First-principles data

BaNiIrSi2 (I-4m2), 193Ir Mössbauer spectrum
functional: r2SCAN
Ir isomer shift δ (vs. Ir metal): 0.78 mm/s

IrAsS (No. 29), Ir-193 Moessbauer spectrometry
functional: r2SCAN
Ir isomer shift δ (vs. Ir metal): -0.42 mm/s

La₅Ir₂Zn₅ (No. 12), Ir-193 Moessbauer spectrometry
functional: r2SCAN
Ir isomer shift δ (vs. Ir metal): 1.86 mm/s

LaRhIrSi₂ (No. 119), Ir-193 Moessbauer spectrometry
functional: r2SCAN
Ir isomer shift δ (vs. Ir metal): 0.07 mm/s